First-principles data

## tetragonal AlRh2Nb2Sb (I-42d)
HSE results
incompressibility: 180 GPa

## NbW5Mo (Fmm2), +2.25% biaxial strain in the (001) plane, other dimensions held
HSE03 results
theoretical electronic band gap: 0.00 eV